At the transition-state theory on rev-vdW-DF2//r²SCAN+rVV10 level, the reaction Ge2H6(g) → GeH3* + GeH3* (dissociative adsorption; GeH3 goes to the Si rest atom and GeH3 to the Si adatom) at an adatom and the nearest rest atom (bare Si and bare Si) on clean Si(111)-2x2, adatom model (1.54 nm² surface cell) (remark: r2SCAN+rVV10 missed its lab check on barriers) shows a log₁₀ of the rate of crossing the barrier from the gas, per free site, in s⁻¹, at p = 1 Torr and T = 400 °C of 0.4, a log₁₀ of the rate of crossing the barrier from the gas, per free site, in s⁻¹, at p = 1 Torr and T = 600 °C of 0.8, a log₁₀ of the rate of crossing the barrier from the gas, per free site, in s⁻¹, at p = 1 Torr and T = 800 °C of 1.1, a log₁₀ of the rate of crossing the barrier from the gas, per free site, in s⁻¹, at p = 1 Torr and T = 1000 °C of 1.3, a log₁₀ of the first-order rate constant for reaction from the adsorbed state, in s⁻¹, at 400 °C of 8.1 and a log₁₀ of the first-order rate constant for reaction from the adsorbed state, in s⁻¹, at 600 °C of 9.0.
According to transition-state theory on ωB97M-V//r²SCAN+rVV10, the etch step (*O)3Si(OH) + HF(g) → (*O)2SiF(OH) + *OH (HF breaking the Si-O back bond) on amorphous SiO₂ with an OH coverage of 4.1 nm⁻² (1.45 nm² cell, Si site starting with 1.60, 1.63, 1.64 and 1.64 Å bonds to O) (remark: r2SCAN+rVV10 missed its lab check on barriers; a higher saddle may lie on the way; one patch of a glass that a learned potential made; one site of one small amorphous model; the surface is metastable, as it has a lower form) has a log10 of the rate per vacant site in s⁻¹ for barrier crossing from the gas phase, 1 Torr and 25 °C of -10.7, a log10 of the rate per vacant site in s⁻¹ for barrier crossing from the gas phase, 1 Torr and 250 °C of -5.1, a log10 of the rate per vacant site in s⁻¹ for barrier crossing from the gas phase, 1 Torr and 600 °C of -2.1, a log10 of the first-order rate constant in s⁻¹ for reaction of the adsorbed reactant at 25 °C of -9.9, a log10 of the first-order rate constant in s⁻¹ for reaction of the adsorbed reactant at 250 °C of -0.4 and a log10 of the first-order rate constant in s⁻¹ for reaction of the adsorbed reactant at 600 °C of 4.7.